## reaction H₂O₂ + Hf(OH)₃(OHf(OH)₃) → Hf(OH)₃(OOH) + Hf(OH)₄ in aqueous solution, 1 M in pure H2O, no dissociation, no explicit solvent waters
LC-ωPBE-D3(BJ)/SMD//B3LYP-D4 results
remark: checked against only a few measurements
Gibbs energy of reaction at 25 °C: 6.7 kJ/mol

## reaction SiH₂(CH₃)(SiH₂OH) + HF → SiH₃(CH₃) + SiH₂F(OH) in aqueous solution, 1 M in pure H2O, no dissociation, no explicit solvent waters
DLPNO-CCSD(T)/CBS//B3LYP-D4 plus ωB97M-V/SMD solvation results
remark: checked against only a few measurements; the continuum hydrates HF too weakly
Gibbs energy of reaction at 25 °C: -151.6 kJ/mol

## the aqueous reaction HOOCCOOH + In(OH)2(OIn(OH)2(H2O))(H2O) → In(OH)2(OC(O)(C(O)(OH)))(H2O) + In(OH)3(H2O), undissociated molecules at 1 mol/L in pure water, no explicit solvent
r2SCAN-D4/SMD//B3LYP-D4 results
remark: checked against only a few measurements
Gibbs energy of reaction at 25 °C: -6.4 kJ/mol

## reaction H₂O₂ + SnH₃(GeH₃) → H₂O + SnH₃(OGeH₃) in aqueous solution, 1 M in pure H2O, no dissociation, no explicit solvent waters
LC-ωPBE-D3(BJ)/SMD//B3LYP-D4 results
remark: checked against only a few measurements
Gibbs energy of reaction at 25 °C: -330.4 kJ/mol

## the aqueous reaction CH3C(O)OOH + Si(CH3)(OSiH3)3 → CH3COOH + Si(OCH3)(OSiH3)3, undissociated molecules at 1 mol/L in pure water, no explicit solvent
ωB97M-V/C-PCM//B3LYP-D4 results
remark: checked against only a few measurements
Gibbs energy of reaction at 25 °C: -325.1 kJ/mol

## reaction NH₃ + Mo(O)₂(OH)(OMo(O)₂(OH)) → Mo(O)₂(OH)(NH₂) + Mo(O)₂(OH)₂ in aqueous solution, 1 M in pure H2O, no dissociation, no explicit solvent waters
ωB97M-V/SMD//B3LYP-D4 results
remark: checked against only a few measurements
Gibbs energy of reaction at 25 °C: 1.0 kJ/mol
electronic energy of reaction: 1.0 kJ/mol

## reaction HOCl + Si(OH)₂(GeH₃)₂ → HCl + Si(OH)₂(GeH₃)(OGeH₃) in aqueous solution, 1 M in pure H2O, no dissociation, no explicit solvent waters
ωB97M-V/C-PCM//B3LYP-D4 results
remark: checked against only a few measurements
Gibbs energy of reaction at 25 °C: -385.3 kJ/mol

## aqueous reaction HF + H16OSi10 (SMILES O[SiH]1[SiH]2[SiH2][SiH]3[SiH2][SiH]([SiH2]2)[SiH2][SiH]1[SiH2]3) → H17FOSi10 (SMILES O[SiH](F)[SiH]1[SiH2][SiH]2[SiH2][SiH2][SiH2][SiH]([SiH2]2)[SiH2]1), 1 M in pure H2O, no dissociation, no explicit solvent waters
PBE0-D3(BJ)/SMD//B3LYP-D4 results
remark: checked against only a few measurements; the continuum hydrates HF too weakly
Gibbs energy of reaction at 25 °C: -69.3 kJ/mol